First-principles data

Crystal  Case  Theory  Highest occupied eigenvalue aligned to the electrostatic vacuum potential on the atom's side [eV]  LUMO level, with the atom-side vacuum level as zero [eV]
one zirconium atom on an unsupported 1H-WS2 monolayer with two neighbouring sulfur vacancies on the upper side  where it lands from above, in a periodic sheet of 79 atoms  r²SCAN+rVV10  -5.32  -4.22
one Cd atom on free-standing monolayer 1H-MoTe2 with O in place of one Te of the upper face  where it lands from above, in a periodic sheet of 63 atoms  HSE06+rVV10 on r²SCAN+rVV10 geometries  -5.36  -3.92